Computed values

According to DFT (r2SCAN), ruthenium as an impurity at the Σ = 11 (332) symmetrical tilt boundary about [1-10] in b.c.c. molybdenum (substituting for Mo, 1.07 solute atoms per nm²) has a closest Ru-Mo approach of 2.52 angstrom, a ruthenium solute charge by Bader partitioning of -0.94 e and a normal expansion relative to the clean grain boundary of -0.02 angstrom.